* amorphous HfO2 with 6.7 OH per nm², reaction O-H* + HfCl4 → O-HfCl3* + HCl at a full inhibitor layer of 2,2,6,6-tetramethyl-3,5-heptanedione (enol) (bound by Hthd + OH* → C11H19O2* + H2O; 1.7 per nm²), less one molecule per cell,, 1.19 nm² cell, gas at 10 Pa: transition-state theory on ωB97M-V//r2SCAN+rVV10 (remark: not checked against measurements; an unconfirmed saddle; one patch of a glass that a learned potential made; with estimated vibrations) base-10 logarithm of the per-site net rate in s⁻¹ at 150 °C, assuming no competing reactions 1.9, base-10 logarithm of the per-site net rate in s⁻¹ at 250 °C, assuming no competing reactions 4.0, base-10 logarithm of the per-site net rate in s⁻¹ at 350 °C, assuming no competing reactions 4.1
* amorphous Al2O3 with 7.2 OH per nm², reaction O-H* + Ru(EtCp)2 → O-Ru(EtCp)* + EtCpH (Ru(EtCp)2 = bis(ethylcyclopentadienyl)ruthenium) at a full inhibitor layer of acetic acid (bound by AcOH + OH* → C2H3O2* + H2O; 5.4 per nm²), less one molecule per cell,, 1.11 nm² cell, gas at 10 Pa: transition-state theory on r2SCAN+rVV10 (remark: not checked against measurements; from a constrained structure, not a true saddle; one patch of a glass that a learned potential made; the reference layer relaxed to a lower form; the slab has a lower form; with estimated vibrations) base-10 logarithm of the per-site net rate in s⁻¹ at 150 °C, assuming no competing reactions -23.5, base-10 logarithm of the per-site net rate in s⁻¹ at 250 °C, assuming no competing reactions -19.5, base-10 logarithm of the per-site net rate in s⁻¹ at 350 °C, assuming no competing reactions -16.7
* bare W(110) surface, reaction [C7H18NSi]* + Hf(NMe2)4 → NMe2* + [C7H18NSi]Hf(NMe2)3* (Hf(NMe2)4 = tetrakis(dimethylamido)hafnium) at a full inhibitor layer of (diethylamino)trimethylsilane (bound by SiMe3(NEt2) → SiC7H18N* + ½ H2; 2.0 per nm²), 1.48 nm² cell, gas at 10 Pa: transition-state theory on optB88-vdW//r2SCAN+rVV10 (remark: not checked against measurements; an unconfirmed saddle; its electronic state is in doubt; the product can fall back, so it assumes a further step that takes 1 s; with estimated vibrations) base-10 logarithm of the per-site net rate in s⁻¹ at 150 °C, assuming no competing reactions -22.4, base-10 logarithm of the per-site net rate in s⁻¹ at 250 °C, assuming no competing reactions -19.4, base-10 logarithm of the per-site net rate in s⁻¹ at 350 °C, assuming no competing reactions -18.5
* amorphous Si3N4 with 4.3 NH2 and 4.3 NH per nm², carrying the product of Ru(dmbd)(CO)3 → Ru(dmbd)(CO)2* + CO, reaction Ru(dmbd)(CO)2* + H2 → RuH(CO)2(dmbd·H)*, 1.16 nm² cell, gas at 10 Pa: transition-state theory on optB88-vdW//r2SCAN+rVV10 (remark: not checked against measurements; a higher saddle may lie on the way; its edge-sharing tetrahedra may be unusually reactive; one patch of a glass that a learned potential made; the product can fall back, so it assumes a further step that takes 1 s; the slab has a lower form) base-10 logarithm of the per-site net rate in s⁻¹ at 150 °C, assuming no competing reactions -14.2, base-10 logarithm of the per-site net rate in s⁻¹ at 250 °C, assuming no competing reactions -13.5, base-10 logarithm of the per-site net rate in s⁻¹ at 350 °C, assuming no competing reactions -13.1, base-10 logarithm of the per-site net rate in s⁻¹ at 450 °C, assuming no competing reactions -12.8
* amorphous SiO2 with 4.1×10¹⁴ OH/cm², reaction O-[C4H12NSi]* + Hf(OiPr)4 → O-Hf(OiPr)3* + [C4H12NSi]OiPr (Hf(OiPr)4 = tetraisopropoxohafnium) at a full inhibitor layer of bis(dimethylamino)dimethylsilane (bound by SiMe2(NMe2)2 + H* → SiC4H12N* + C2H7N; 2.1 per nm²), less one molecule per cell,, 1.45 nm² cell, gas at 10 Pa: transition-state theory on rev-vdW-DF2//r2SCAN+rVV10 (remark: not checked against measurements; an unconfirmed saddle; crowded by its periodic images; one patch of a glass that a learned potential made; the reference layer relaxed to a lower form; the slab has a lower form; with estimated vibrations) base-10 logarithm of the per-site net rate in s⁻¹ at 150 °C, assuming no competing reactions -13.3, base-10 logarithm of the per-site net rate in s⁻¹ at 250 °C, assuming no competing reactions -11.6, base-10 logarithm of the per-site net rate in s⁻¹ at 350 °C, assuming no competing reactions -10.5
* bare Ru(0001) surface, reaction PhPO3H2 → C6H6O3P* + H* (by O-H scission; PhPO3H2 = phenylphosphonic acid), 1.01 nm² cell, gas at 10 Pa: transition-state theory on rev-vdW-DF2//r2SCAN+rVV10 (remark: this method missed its lab check on sticking probabilities) base-10 logarithm of the per-site net rate in s⁻¹ at 150 °C, assuming no competing reactions 4.3, base-10 logarithm of the per-site net rate in s⁻¹ at 250 °C, assuming no competing reactions 4.3, base-10 logarithm of the per-site net rate in s⁻¹ at 350 °C, assuming no competing reactions 4.2, base-10 logarithm of the per-site net rate in s⁻¹ at 450 °C, assuming no competing reactions 4.2
* clean TiN(100), reaction MoO2Cl2 → MoO2Cl* + Cl* at a full inhibitor layer of pyridine (bound by pyridine → C5H4N* + ½ H2; 4.5 per nm²), less one molecule per cell,, 1.78 nm² cell, gas at 10 Pa: transition-state theory on optB88-vdW//r2SCAN+rVV10 (remark: not checked against measurements; from a constrained structure, not a true saddle; the adsorbed precursor is ionized, so this holds only at about one per cell; the product can fall back, so it assumes a further step that takes 1 s; with estimated vibrations) base-10 logarithm of the per-site net rate in s⁻¹ at 250 °C, assuming no competing reactions 2.2, base-10 logarithm of the per-site net rate in s⁻¹ at 400 °C, assuming no competing reactions -1.4, base-10 logarithm of the per-site net rate in s⁻¹ at 550 °C, assuming no competing reactions -3.7
* bare Cu(111), reaction PhCOOH → C7H5O2* + H* (by O-H scission; PhCOOH = benzoic acid), 0.88 nm² cell, gas at 10 Pa: transition-state theory on r2SCAN+rVV10 (remark: this method missed its lab check on sticking probabilities; assumes that the H is carried off) base-10 logarithm of the per-site net rate in s⁻¹ at 150 °C, assuming no competing reactions 4.1, base-10 logarithm of the per-site net rate in s⁻¹ at 250 °C, assuming no competing reactions 3.5, base-10 logarithm of the per-site net rate in s⁻¹ at 350 °C, assuming no competing reactions 2.9, base-10 logarithm of the per-site net rate in s⁻¹ at 450 °C, assuming no competing reactions 2.5
* AlN(0001) with a mixed 3:1 NH2:NH3 termination, one group on every top Al atom, reaction N-H* + Mo(MeCp)(CO)2(NO) → N-Mo(CO)2(NO)* + MeCpH (Mo(MeCp)(CO)2(NO) = dicarbonyl(methylcyclopentadienyl)(nitrosyl)molybdenum), 1.00 nm² cell, gas at 10 Pa: transition-state theory on optB88-vdW//r2SCAN+rVV10 (remark: r2SCAN+rVV10 missed its lab check on sticking probabilities; a higher saddle may lie on the way; the polar slab has an unscreened field; with estimated vibrations) base-10 logarithm of the per-site net rate in s⁻¹ at 150 °C, assuming no competing reactions -25.9, base-10 logarithm of the per-site net rate in s⁻¹ at 250 °C, assuming no competing reactions -21.1, base-10 logarithm of the per-site net rate in s⁻¹ at 350 °C, assuming no competing reactions -17.9, base-10 logarithm of the per-site net rate in s⁻¹ at 450 °C, assuming no competing reactions -15.5